DFT results

compound; symmetry; system; functional; remark; result
MnMg₃O₄; Pmmm, No. 47; +1.6% biaxial strain in the (010) plane; r2SCAN meta-GGA; -; volume 9.9 Å³/atom
LaSn2BiO6; R-3; +1% uniaxial strain along [11-20]; GGA-PBEsol; doubtful; hole mass (harmonic mean over directions) 1.743 m_e